Calculated properties

* amorphous In-Ga-O with In:Ga = 1:1, In atom (bonded to 5 O at 2.09 to 2.17 Å), defect-free, quenched sample 4: r2SCAN with semicore states (remark: such values missed their lab check, which had only other elements; a learned potential made the glass) C_Q(¹¹⁵In) 287 MHz
* amorphous form of Ga₂O₃, O atom (bonded to 3 Ga; 2.75 Å from the defect) at interstitial H (charge +1; as a hydroxyl; nearest metals Ga at 2.4 Å, Ga at 2.5 Å, Ga at 3.0 Å, Ga at 3.3 Å and Ga at 3.4 Å): LAK on r2SCAN geometries (remark: such values missed their lab check; a learned potential made the glass; the sign means little, as η is near 1) ¹⁷O C_Q -4.69 MHz
* gas-phase ion-pair process e⁻ + BH₂(SiH₃) → BH₂⁺ + SiH₃⁻ + e⁻: ωB97M-V//ωB97X-D3(BJ) (remark: not checked against measurements) thermochemical threshold at 0 K 10.43 eV
* Si2N2O (Cmc21), O on N's site, charge +1, atom: Si with 2 O at 1.60 to 1.80 Å and 2 N at 1.69 Å, 1.8 Å from the defect: r2SCAN ΔSCF (remark: such values missed their lab check; the frozen core may make Si's shifts 10 to 20% too large) ΔBE(Si 2p) vs. defect-free bulk 1.60 eV, initial-state contribution to the Si 2p core-level shift relative to the perfect crystal 1.53 eV, final-state term of the Si 2p CLS (referenced to the defect-free bulk) 0.07 eV
* amorphous In-Ga-Zn oxide (In:Ga:Zn = 3:1:1), In atom (bonded to 6 O; 2.78 Å from the defect) at interstitial H (charge -1; as H on metal; nearest metals In at 1.8 Å, Ga at 1.9 Å, In at 2.8 Å, In at 3.0 Å and In at 3.2 Å): DFT (r2SCAN) (remark: such values missed their lab check, which had only other elements; a learned potential made the glass; usually not the lowest form at this charge) C_Q(¹¹⁵In) -255 MHz, EFG tensor asymmetry 0.75
* clean tungsten (110) surface, reaction HfCp2Cl2 → C10H9Cl2Hf* + H* (by C-H scission; HfCp2Cl2 = dichlorobis(cyclopentadienyl)hafnium) at a full inhibitor layer of (dimethylamino)trimethylsilane (bound by SiMe3(NMe2) → SiC5H14N* + ½ H2; 2.0 per nm²), 1.48 nm² cell: rev-vdW-DF2//r2SCAN+rVV10 (remark: not checked against measurements; the inhibitors move aside, over an unknown barrier; the top may be a constrained point on the way into the layer) transition-state energy relative to the separated reactants 0.15 eV, change in transition-state energy on inhibition, inhibited minus uninhibited, most favourable site on each surface 2.02 eV
* low-density amorphous InGaZnO₄ (4.75 g/cm³), Ga atom (bonded to 4 O; 3.44 Å from the defect) at interstitial H (charge +1; as a hydroxyl; nearest metals Zn at 2.4 Å, Zn at 2.4 Å, Ga at 2.7 Å, In at 2.9 Å and Zn at 3.4 Å): HSE06 on r2SCAN geometries (remark: such values missed their lab check; a learned potential made the glass; the sign means little, as η is near 1) ⁷¹Ga C_Q -10.9 MHz
* gas-phase dissociative ionization e⁻ + SiH3(CH2SiMe3) → SiH3⁺ + CH2SiMe3 + 2 e⁻: ωB97M-V//ωB97X-D3(BJ) (remark: not checked against measurements) thermochemical threshold at 0 K 11.78 eV
* densified a-SiO₂, reaction Si-O + HF → Si-F + H-O of one molecule with one Si-O bond, at one 1.62 Å bond picked as typical, with the attacked Si bonded to 4 O, and the leaving O to 2 Si at an angle of 139° to the bond: r2SCAN+rVV10 (remark: the glass is a bond-switching model; rough, as the saddle's unstable mode wasn't resolved; the attacked bond doesn't fully break) ZPE correction to the barrier measured from the separated reactants (free gas and empty glass) 0.04 eV
* gaseous In(SH)3, name: tris(sulfanyl)indium: ωB97M-V//ωB97X-D3(BJ) (remark: not checked against measurements) IP_vert 9.84 eV, adiabatic ionisation energy 9.23 eV, vertical electron affinity 0.21 eV, AEA 1.50 eV, anion vertical detachment energy 2.56 eV
* Si, Tcᵢ center, charge 0, spin 1/2, about D2d symmetry, nucleus: Si with 4 Si at 2.35 to 2.36 Å, 4.52 Å from the atom with the most spin, mean of 8 alike: hybrid DFT (HSE06) (remark: sensitive to the k-mesh; the isotropic part lacks core polarization) Si-29 contact hyperfine constant -17.8 MHz, silicon-29 dipolar hyperfine coupling constant (A∥ − A_iso)/2 -0.79 MHz
* Pd (Fm-3m), bound vacancy–chlorine pair, Cl next to 12 Pd, including the vacancy's formation, Cl taken from Cl2 gas: RPBE on rescaled r2SCAN geometries (remark: not checked against measurements; run without spin, though r2SCAN would give the crystal moments) solution energy without ZPE correction 1.57 eV, E_sol incl. r2SCAN ZPE 1.57 eV
* loss of H⁺ from [CrF₂(H₂O)₄]⁺ to give [CrF₂(OH)(H₂O)₃] in water: r2SCAN-D4/SMD//B3LYP-D4 with no outer waters and a literature proton hydration energy (remark: the same calculation in ωB97M-V/SMD missed its lab check; the method's mean absolute error on like measurements is 4.0 log units) pKa (25 °C) 4.3
* 4H-CSi, Agᵢ center, net spin 1 μB at charge +2 and 0 μB at charge +1, in a metastable form at charge +1: HISS (remark: such values missed their lab check) Franck–Condon relaxation energy in charge state +2 after a vertical transition from charge state +1 0.34 eV, Huang–Rhys factor for lattice relaxation after the charge-state change +1 → +2, evaluated in charge state +2 4.7, ħΩ (charge +2, +2/+1 configuration coordinate) 65 meV, Franck–Condon relaxation energy in charge state +1 after a vertical transition from charge state +2 0.36 eV, Huang–Rhys factor for lattice relaxation after the charge-state change +2 → +1, evaluated in charge state +1 4.7, ħΩ (charge +1, +2/+1 configuration coordinate) 68 meV
* 2H-MoTe2 (P63/mmc), interstitial P: hybrid DFT (HSE06) (remark: a lower state may be missing; not converged with the cell's size; this method missed its lab check on levels) free-to-bound emission linewidth at 300 K (hole capture in charge state 0) 0.24 eV
* perovskite SrZrO3 with 2 Ca for Sr in 8 formula units, one quasi-random cell, stress-free, space group P21/m: DD-PBE0 on r2SCAN+rVV10 geometries (remark: not checked against measurements) computed band gap 5.85 eV